Computed values

Calculations on a two-dimensional structure of Na2BrI (in the unit cell of Ag2BrI) with HSEsol (remark: doubtful) yield an ionization potential of 6.7 eV.

With optB88-vdW, we obtain for a two-dimensional structure of MoWS3Te (remark: doubtful) an ionization potential of 6.1 eV.

Calculations on a two-dimensional structure of Ge2SeTe with HSE06 hybrid DFT yield an ionization potential of 4.4 eV.

With DFT (PBEsol), we obtain for a two-dimensional structure of ScTeCl (remark: doubtful) an ionization potential of 5.4 eV.